hydroxyl-covered monoclinic HfO₂(-111) with OH densities of 2.3 nm⁻² (terminal) and 2.3 nm⁻² (bridging), surface Hf atom (bonded to 6 O, and to N of the adsorbate; 1.5 Å below the adsorbate-free surface's top heavy atom) beside the adsorbed product of the step O-H* + O-Hf(NEt2)3* → (O)2Hf(NEt2)2* + HNEt2 (earlier: Hf(NEt2)4 binds at O-H and loses NEt2 as HNEt2), adsorbate coverage of 0.76 per nm² by HSE06 ΔSCF on r²SCAN+rVV10 geometries (remark: its lab check passed, but had no case like this; its calibration, in a metal, may not carry over; the product may have lower forms; less sure for a transition metal in a compound) → hafnium 4f7/2 ionisation energy referred to the adsorbate-free surface's vacuum level after calibration against a single measured line 21.14 eV